Computed values

1. β-Si3N4, (P_Si–Mg_Si) defect complex, charge 0, spin 1/2, about C1 symmetry, nucleus: N with 2 Si at 1.74 Å and 1 Mg at 2.00 Å, with the most spin: DFT-HSE06 principal ¹⁴N hyperfine value (smallest in size) -11.9 MHz, principal ¹⁴N hyperfine value (middle in size) -12.1 MHz, principal ¹⁴N hyperfine value (largest in size) 95.9 MHz, core-polarization part of the isotropic ¹⁴N hyperfine coupling -35.4 MHz
2. wurtzite AlN (P63mc), Hf on Al's site next to Sc on Al's site, charge 0, spin 1/2, about C1 symmetry, nucleus: N with 3 Al at 1.87 to 1.90 Å and 1 Hf at 2.09 Å, 4.88 Å from the atom with the most spin: DFT-HSE06 principal ¹⁴N hyperfine value (smallest in size) 7.90 MHz, principal ¹⁴N hyperfine value (middle in size) 7.98 MHz, principal ¹⁴N hyperfine value (largest in size) 12.1 MHz, core-polarization part of the isotropic ¹⁴N hyperfine coupling -1.04 MHz